Crystal  Space group  System  Method  Remark  Result
orthorhombic tridymite (silica)  C2221  +3% biaxial strain in the (100) plane  BKS (force field)  -  elastic strain energy 7.669 meV atom⁻¹; average of the two in-plane principal stresses (tension taken as positive) 2.891 GPa
RuTiPb2O6  I4/m  +0.8% uniaxial strain along [001]  SevenNet-0 (machine-learned potential)  -  elastic strain energy 0.383 meV atom⁻¹; longitudinal stress in uniaxial tension (+) or compression (−) 1.197 GPa
half-Heusler TiPtGe  F-43m  -1% biaxial strain in the (111) plane  PBE  -  elastic strain energy 3.193 meV atom⁻¹; average of the two in-plane principal stresses (tension taken as positive) -2.879 GPa
ordered Sn0.2Si0.3Ge0.5  I-4m2  +2.4% biaxial strain in the (001) plane, other dimensions held  rSCAN  doubtful  elastic strain energy 13.58 meV atom⁻¹
RuTiBa2O6  P4/mmm  -1% biaxial strain in the (001) plane  PET-OMat-S (machine-learned potential)  -  elastic strain energy 2.508 meV atom⁻¹; average of the two in-plane principal stresses (tension taken as positive) -3.144 GPa
KLaTi2O6  Pmm2  +1.8% shear strain between [001] and [010]  PBEsol  -  elastic strain energy 1.192 meV atom⁻¹; shear stress σs 1.793 GPa
Ni5Ge3  C2/c  -3% biaxial strain in the (100) plane, other dimensions held  PET-MAD-S 1.6 (machine-learned potential)  -  elastic strain energy 26.03 meV atom⁻¹; average of the two in-plane principal stresses (tension taken as positive) -12.52 GPa
ordered Ba0.5Ca0.5Hf0.5Ti0.5O3  I-4  -1.5% biaxial strain in the (001) plane  PW91  doubtful: it includes the strain energy of another functional's geometry  elastic strain energy 21.46 meV atom⁻¹
La3BePS4  P-43m  +3.6% biaxial strain in the (111) plane  PET-OMAD-S (machine-learned potential)  -  elastic strain energy 17.47 meV atom⁻¹; average of the two in-plane principal stresses (tension taken as positive) 3.066 GPa
galena (PbS)  Fm-3m  -1.2% uniaxial strain along [001]  revPBE  -  elastic strain energy 1.444 meV atom⁻¹; longitudinal stress in uniaxial tension (+) or compression (−) -1.412 GPa
AlZr2  I4/mcm  +1% biaxial strain in the (001) plane  SevenNet-l3i5 (machine-learned potential)  -  elastic strain energy 1.544 meV atom⁻¹; average of the two in-plane principal stresses (tension taken as positive) 1.171 GPa
spinel zinc chromite  -  +1.2% biaxial strain in the (001) plane  r2SCANh  not the ground state; doubtful: it includes the strain energy of another functional's geometry  elastic strain energy 1.753 meV atom⁻¹
21R-SiC  R3m  -0.75% uniaxial strain along [1-100]  PET-MAD-S 1.6 (machine-learned potential)  -  elastic strain energy 0.773 meV atom⁻¹; longitudinal stress in uniaxial tension (+) or compression (−) -3.207 GPa
TiHf3C3N  R3m  +0.5% biaxial strain in the (0001) plane  MACE-MPA-0 (machine-learned potential)  -  elastic strain energy 1.113 meV atom⁻¹; average of the two in-plane principal stresses (tension taken as positive) 2.991 GPa
Co2Mo  Fd-3m  +1.5% uniaxial strain along [001], other dimensions held  MACE-MPA-0 (machine-learned potential)  -  elastic strain energy 2.567 meV atom⁻¹; longitudinal stress in uniaxial tension (+) or compression (−) 4.510 GPa
platinum disulfide (PtS2)  P-3m1  -1.6% biaxial strain in the (0001) plane  r2SCAN+D3(BJ)-ATM  doubtful: it relaxed to a cell whose proportions differ from the given one's by over 8%  elastic strain energy 6.586 meV atom⁻¹; average of the two in-plane principal stresses (tension taken as positive) -3.456 GPa